Computed values

Formula, Symmetry, Case, Theory, Result
Cs2PdC2, P-3m1, T = 300 K, r2SCAN meta-GGA, lattice thermal conductivity 4.6 W/(m K); isotopically pure lattice thermal conductivity 4.7 W/(m K); lattice thermal conductivity in 100 nm grains 4.0 W/(m K); lattice thermal diffusivity 3.9 mm²/s; isochoric heat capacity 1.19 MJ/(m³ K); heat capacity weighted anharmonic linewidth percent of frequency 3.7
MgZnTeSe, R3m, T = 300 K, r²SCAN+rVV10, lattice thermal conductivity 14 W/(m K); isotopically pure lattice thermal conductivity 14 W/(m K); lattice thermal conductivity in 100 nm grains 6.5 W/(m K); lattice thermal diffusivity 9.5 mm²/s; isochoric heat capacity 1.43 MJ/(m³ K); heat capacity weighted anharmonic linewidth percent of frequency 0.87
LaYS3, Pnma, at 300 K, r2SCAN meta-GGA, lattice thermal conductivity (a) 2.1 W/(m K); lattice thermal conductivity (b) 4.0 W/(m K); lattice thermal conductivity (c) 1.6 W/(m K)
CuCd2InS4, I-42m, at 300 K, r2SCAN meta-GGA, lattice thermal conductivity 7.9 W/(m K); isotopically pure lattice thermal conductivity 8.0 W/(m K); lattice thermal conductivity in 100 nm grains 3.3 W/(m K); lattice thermal diffusivity 4.8 mm²/s; isochoric heat capacity 1.65 MJ/(m³ K); heat capacity weighted anharmonic linewidth percent of frequency 1.9
Ba3CoRu2O9, P-3m1, at 600 K, r²SCAN+U, lattice thermal conductivity (a) 3.4 W/(m K); lattice thermal conductivity (b) 3.4 W/(m K); lattice thermal conductivity (c) 3.0 W/(m K)
CrPTeS3, C2/m, T = 600 K, r²SCAN+rVV10, lattice thermal conductivity (a) 3.8 W/(m K); lattice thermal conductivity (b) 2.7 W/(m K); lattice thermal conductivity (c) 0.63 W/(m K)
BiScTe3, R3m, T = 600 K, r²SCAN+rVV10, lattice thermal conductivity 1.1 W/(m K); isotopically pure lattice thermal conductivity 1.1 W/(m K); lattice thermal conductivity in 100 nm grains 0.86 W/(m K); lattice thermal diffusivity 0.89 mm²/s; isochoric heat capacity 1.27 MJ/(m³ K); heat capacity weighted anharmonic linewidth percent of frequency 4.3
K2Zr(BO3)2, R-3m, at 300 K, r2SCAN meta-GGA, lattice thermal conductivity 4.0 W/(m K); isotopically pure lattice thermal conductivity 4.0 W/(m K); lattice thermal conductivity in 100 nm grains 3.3 W/(m K); lattice thermal diffusivity 1.8 mm²/s; isochoric heat capacity 2.20 MJ/(m³ K); heat capacity weighted anharmonic linewidth percent of frequency 2.9
Mg14CoMnO16, P4/mmm, T = 300 K, r²SCAN+U, lattice thermal conductivity (a) 26 W/(m K); lattice thermal conductivity (b) 26 W/(m K); lattice thermal conductivity (c) 27 W/(m K)
Zn2Sn3O8, C2/m, at 300 K, r2SCAN meta-GGA, lattice thermal conductivity 19 W/(m K); isotopically pure lattice thermal conductivity 19 W/(m K); lattice thermal conductivity in 100 nm grains 7.9 W/(m K); lattice thermal diffusivity 7.3 mm²/s; isochoric heat capacity 2.56 MJ/(m³ K); heat capacity weighted anharmonic linewidth percent of frequency 1.2
wurtzite-derived Zn2PN3, -, T = 300 K, r2SCAN meta-GGA, lattice thermal conductivity (a) 30 W/(m K); lattice thermal conductivity (b) 27 W/(m K); lattice thermal conductivity (c) 34 W/(m K)
HoPS4, I4_1/acd, T = 300 K, r2SCAN meta-GGA, lattice thermal conductivity 1.4 W/(m K); isotopically pure lattice thermal conductivity 1.4 W/(m K); lattice thermal conductivity in 100 nm grains 0.94 W/(m K); lattice thermal diffusivity 0.88 mm²/s; isochoric heat capacity 1.57 MJ/(m³ K); heat capacity weighted anharmonic linewidth percent of frequency 3.5
Tm2Si2O7, C2/m, T = 600 K, r2SCAN meta-GGA, lattice thermal conductivity 4.3 W/(m K); isotopically pure lattice thermal conductivity 4.3 W/(m K); lattice thermal conductivity in 100 nm grains 3.1 W/(m K); lattice thermal diffusivity 1.5 mm²/s; isochoric heat capacity 2.91 MJ/(m³ K); heat capacity weighted anharmonic linewidth percent of frequency 3.8
NiAlS2, I2_12_12_1, T = 600 K, r2SCAN meta-GGA, lattice thermal conductivity 1.9 W/(m K); isotopically pure lattice thermal conductivity 1.9 W/(m K); lattice thermal conductivity in 100 nm grains 1.4 W/(m K); lattice thermal diffusivity 0.83 mm²/s; isochoric heat capacity 2.24 MJ/(m³ K); heat capacity weighted anharmonic linewidth percent of frequency 4.9
CuMg2O3, C2/m, T = 300 K, r2SCAN meta-GGA, lattice thermal conductivity 17 W/(m K); isotopically pure lattice thermal conductivity 17 W/(m K); lattice thermal conductivity in 100 nm grains 9.3 W/(m K); lattice thermal diffusivity 5.0 mm²/s; isochoric heat capacity 3.40 MJ/(m³ K); heat capacity weighted anharmonic linewidth percent of frequency 1.6
SnB4O7, Pmn21, at 300 K, r2SCAN meta-GGA, lattice thermal conductivity 6.8 W/(m K); isotopically pure lattice thermal conductivity 7.0 W/(m K); lattice thermal conductivity in 100 nm grains 5.3 W/(m K); lattice thermal diffusivity 2.7 mm²/s; isochoric heat capacity 2.53 MJ/(m³ K); heat capacity weighted anharmonic linewidth percent of frequency 1.1